* ZrSi2 (space group Cmcm), In on Si's site, the lowest of the inequivalent sites: optB86b-vdW on r2SCAN geometries (remark: not checked against measurements) heat of solution of indium (references: bulk In and bulk Si) 0.74 eV
* Mo(PF3)6* dissociation to Mo(PF3)5* + PF3* on PF3-precovered Mo(110) (1.7 PF3 nm⁻²), 1.75 nm² cell: harmonic transition-state theory on RPBE//rev-vdW-DF2 (remark: a lower path, on which other bonds change too, may exist; only an estimate, as no saddle converged; may be too fast, as any rise to the separated fragments isn't counted) log10(sr) at 300 °C, with sr the reactive sticking coefficient without blocking by the layer -29.6
* AlH(CH3)2 adsorbed on Al-terminated RuAl(100) precovered with 2.5 (EtCp) per nm², 1.61 nm² cell: rev-vdW-DF2 (remark: this method missed its lab check on clean surfaces; the layer rearranges into a higher form than its reference, and a lower one may exist; the search may have missed a lower arrangement of the layer; the clean surface's cell may differ in width) adsorption energy difference from the bare surface (positive if weaker) 0.77 eV
* indium zinc oxide (amorphous, 1 In per 5 Zn), O atom (neighbours Zn at 1.89 Å (which has 3 O), Zn at 1.94 Å (4 O), Zn at 1.98 Å (4 O), Zn at 2.00 Å (4 O); 3.04 Å from the defect) at an O vacancy (charge +2; the missing O was bonded to 1 In and 3 Zn; nearest metals Zn at 2.4 Å, Zn at 2.5 Å, Zn at 2.7 Å, Zn at 3.1 Å and In at 3.1 Å): HSE06 on r2SCAN geometries (remark: such values missed their lab check; a learned potential made the glass; includes a lasting rearrangement of the glass) ¹⁷O quadrupolar coupling constant C_Q 3.12 MHz, asymmetry parameter η of the electric field gradient tensor 0.71